First-principles data

1. intermetallic NbMo3 (No. 225): HSE12s density of states within about 0.2 eV of the Fermi level 0.451 states/eV per atom, mean Fermi velocity 8.022 10⁵ m/s
2. intermetallic Ba3Sr3Ca (No. 176), (0001) surface plane, thickness t = 13.7 Å: DFT-HSE06 density of states within about 0.2 eV of the Fermi level 1.272 states/eV per atom
3. CGe2 (No. 141): DFT-r2SCAN density of states within about 0.2 eV of the Fermi level 0.095 states/eV per atom
4. intermetallic Pd4CuIn (No. 12), (100) surface plane, thickness t = 12.5 Å: DFT-r2SCAN density of states within about 0.2 eV of the Fermi level 0.466 states/eV per atom
5. barium iron selenide BaFe2Se4 (No. 87), (101) surface plane, thickness t = 12.9 Å: TASK (remark: not the ground state; doubtful) density of states within about 0.2 eV of the Fermi level 0.682 states/eV per atom
6. ScHfRhZn (P4mm), (110) surface, 9.1 Å film: r²SCAN+SOC density of states within about 0.2 eV of the Fermi level 0.658 states/eV per atom
7. TiNbMoZn (P4mm), (110) surface, 4.6 Å film: DFT-PBEsol density of states within about 0.2 eV of the Fermi level 1.118 states/eV per atom
8. intermetallic WPtCu (No. 129): DFT-r2SCAN density of states within about 0.2 eV of the Fermi level 0.410 states/eV per atom
9. MgScHf, (100) film, about 8 Å thick, with Zn for the outermost Mg: DFT (LDA) density of states within about 0.2 eV of the Fermi level 1.272 states/eV per atom
10. strontium platinum indium antimonide SrPt2InSb (No. 11), (010) surface plane, thickness t = 6.8 Å: HISS+SOC density of states within about 0.2 eV of the Fermi level 0.494 states/eV per atom
11. intermetallic SrLa5Ag6, (010)-cut slab, film thickness ~8 Å, {110}-oriented with respect to the parent cubic axes: DFT-PBEsol (remark: doubtful) density of states within about 0.2 eV of the Fermi level 1.146 states/eV per atom
12. intermetallic SrLa4 (No. 139): r²SCAN+D3(BJ)+SOC density of states within about 0.2 eV of the Fermi level 1.393 states/eV per atom
13. neptunium palladium silicide NpPd2Si2 (No. 139): DFT-HSE06 (remark: not the ground state) density of states within about 0.2 eV of the Fermi level 0.515 states/eV per atom, spin polarisation near the Fermi level -10.16 %, largest spin moment on one atom 3.700 μB
14. cobalt silver selenide Co4AgSe8 (No. 216), (001) surface plane, thickness t = 14.9 Å: DFT-PBEsol density of states within about 0.2 eV of the Fermi level 0.576 states/eV per atom
15. HfTi7N4 (Imm2), (010) surface, 10.4 Å film: DFT-PBEsol density of states within about 0.2 eV of the Fermi level 0.773 states/eV per atom
16. tantalum ruthenium germanide TaRu3Ge2, (101)-cut slab, thickness t ≈ 11 Å (ordered-cell indices): DFT-PBEsol density of states within about 0.2 eV of the Fermi level 0.548 states/eV per atom
17. copper tin phosphide Cu2SnP2 (No. 164), (10-11) surface plane, thickness t = 8.8 Å: DFT-r2SCAN density of states within about 0.2 eV of the Fermi level 0.422 states/eV per atom
18. intermetallic Ta8V (No. 139), (100) surface plane, thickness t = 9.7 Å: HISS density of states within about 0.2 eV of the Fermi level 0.674 states/eV per atom
19. strontium arsenide SrAs (No. 187), (11-20) surface plane, thickness t = 7.2 Å: optB88-vdW (remark: doubtful) density of states within about 0.2 eV of the Fermi level 0.544 states/eV per atom
20. intermetallic Ca3PdCu (No. 11): GAM density of states within about 0.2 eV of the Fermi level 0.556 states/eV per atom
21. AsCo2Te2 (No. 194), 2D slab, N = 2 layers: vdW-DF3-opt2 density of states within about 0.2 eV of the Fermi level 0.550 states/eV per atom
22. Hf4ZrC2N3 (C2/m), (110) surface, 9.1 Å film: optB88-vdW density of states within about 0.2 eV of the Fermi level 0.363 states/eV per atom
23. scandium zirconium sulfide ScZrS (No. 129), (100) surface plane, thickness t = 9.0 Å: AM05 density of states within about 0.2 eV of the Fermi level 0.930 states/eV per atom
24. intermetallic AgGa4Al3 (No. 12), (010) surface plane, thickness t = 5.8 Å: r²SCAN+SOC density of states within about 0.2 eV of the Fermi level 0.357 states/eV per atom
25. intermetallic Hf4RuZn3 (No. 123): HSEsol density of states within about 0.2 eV of the Fermi level 0.206 states/eV per atom
26. intermetallic Au2Ag (No. 139): BEEF-vdW density of states within about 0.2 eV of the Fermi level 0.298 states/eV per atom, mean Fermi velocity 11.10 10⁵ m/s
27. intermetallic ZrTiCoPd (No. 99), (110) surface plane, thickness t = 8.3 Å: DFT (LDA) density of states within about 0.2 eV of the Fermi level 0.921 states/eV per atom
28. intermetallic SrCuGa2Al (No. 119), (100) surface plane, thickness t = 10.5 Å: DFT-HSE06 density of states within about 0.2 eV of the Fermi level 0.396 states/eV per atom
29. intermetallic Sc4IrCu2Zn (No. 166): DFT-PBEsol density of states within about 0.2 eV of the Fermi level 0.685 states/eV per atom, shear modulus (Hill average) 46.41 GPa, Young's modulus (Hill average) 121.9 GPa, elastic constant C11 180.3 GPa, elastic constant C12 80.91 GPa, elastic constant C13 66.27 GPa
30. strontium lanthanum selenide SrLa4Se5 (No. 139), (110) surface plane, thickness t = 12.1 Å: DFT-PBEsol density of states within about 0.2 eV of the Fermi level 0.603 states/eV per atom
31. intermetallic Sc4Pd2AuGa (No. 166), (10-10) surface plane, thickness t = 6.7 Å: r²SCAN+SOC density of states within about 0.2 eV of the Fermi level 0.621 states/eV per atom
32. Sc2InN, (10-10) film, about 14 Å thick (on the ordered crystal's own axes): DFT-HSE06 density of states within about 0.2 eV of the Fermi level 0.472 states/eV per atom